{"compound": "Ga3Al2N5", "space_group": "R3m", "system": "+1.5% biaxial strain in the (0001) plane, other dimensions held", "method": "BLYP+D3(BJ)", "orientationally averaged effective hole mass (harmonic average) [m0]": 0.561}